Calculated properties

When the reaction La-O + H2O → La-OH + H-O of one molecule with one La-O bond in a-La2O3 (typical 2.34 Å La–O bond, attacked La bonded to 7 O, leaving O to 4 La at angles 96°, 102°, 102° to the bond, transition state) is calculated with r2SCAN+rVV10 (remark: a learned potential made the glass; other bonds change too; the attacked bond doesn't fully break), the Bader effective charge of the La being attacked is 2.09 e, the atoms-in-molecules (AIM) net charge of the leaving oxygen is -1.39 e, the Bader charge on the O atom of the molecule is -1.33 e and the Bader effective charge of the H atom that undergoes transfer is 0.62 e.